First-principles data

r2SCAN meta-GGA predicts that orthorhombic La2CuSi3 [Fmmm] has an interband imaginary permittivity ε″ at 3 eV of 15 and an interband imaginary permittivity ε″ at 5 eV of 8.8. r2SCAN meta-GGA gives Sc2MgPd4Ga [P4/mmm] a shear modulus μ of 34.4 GPa, a modulus of elasticity in tension of 94.6 GPa, a Poisson ratio of 0.37, a ρ of 7.73 g cm⁻³, a bulk modulus under hydrostatic loading of 125 GPa and an elastic anisotropy (universal index) of 1.3. HSE06 hybrid DFT predicts that monoclinic Ag2Ge3Te4 [C2/m] has a computed direct gap Eg^dir of 1.11 eV, a computed band gap in the presence of spin-orbit coupling of 0.63 eV and a computed direct gap Eg,dir with spin-orbit coupling included of 1.07 eV. r2SCAN meta-GGA predicts that tetragonal TaMn2Ni9 [P4/mmm] has a C11 of 291 GPa, a C12 of 161 GPa, a C13 of 159 GPa, a C33 of 281 GPa, a C44 of 141 GPa and a C66 of 140 GPa. r2SCAN meta-GGA gives monoclinic MgZn2Ga8 [C2/m] an electric field gradient Vzz at Mg of -0.47 ×10²¹ V/m², a Mg-site field-gradient asymmetry parameter of 0.93, an abs(CQ) for Mg of 2.28 MHz, a highest nuclear quadrupole resonance frequency of magnesium of 0.609 MHz, an electric field gradient Vzz at Zn of 1.54 ×10²¹ V/m² and a Zn-site field-gradient asymmetry parameter of 0.21. r2SCAN meta-GGA gives tetragonal Pd4Se [P-421c] a D(EF) of 0.45 per eV per atom. r2SCAN meta-GGA gives trigonal SrMg5P4 [P-3m1] a distance to the convex hull of 25 meV atom⁻¹, a cohesive energy of 3.35 eV/atom and a ρ of 2.60 g cm⁻³. r2SCAN meta-GGA predicts that monoclinic La6Ir3Pt [P21/m] has a Bader partial charge averaged over La sites of 1.30 e, a Bader partial charge averaged over Ir sites of -2.00 e and a Bader partial charge averaged over Pt sites of -1.81 e. r2SCAN meta-GGA gives tetragonal MgInGa2 [P4/mmm] a shear modulus μ of 13.6 GPa, a modulus of elasticity in tension of 37.5 GPa, a Poisson ratio of 0.38, a ρ of 5.77 g cm⁻³, a bulk modulus under hydrostatic loading of 53.3 GPa and an elastic anisotropy (universal index) of 0.34. r²SCAN+U predicts that tetragonal Ba2NbVO6 [I4/mmm] has an abs(CQ) for Nb of 26.7 MHz, a highest nuclear quadrupole resonance frequency of niobium of 4.45 MHz, an electric field gradient Vzz at V of -7.46 ×10²¹ V/m², a V-site field-gradient asymmetry parameter of 0.00, an abs(CQ) for V of 9.38 MHz and a highest nuclear quadrupole resonance frequency of vanadium of 2.01 MHz. r2SCAN meta-GGA gives orthorhombic barium bismuthate (BaBiO3) [Imma] a plasma frequency of 3.61 eV, an RMS Fermi velocity of 6.94 ×10⁵ m/s, a product of resistivity and mean free path of 28.3 ×10⁻¹⁶ Ω m², a minimum plasma frequency of 3.41 eV, a largest principal plasma frequency of 3.71 eV and a ρλ product along the best axis of 26.2 ×10⁻¹⁶ Ω m². r2SCAN meta-GGA predicts that orthorhombic SrZr2N3 [Immm] has an average imaginary part of the interband relative permittivity (800–2500 nm) of 6.2.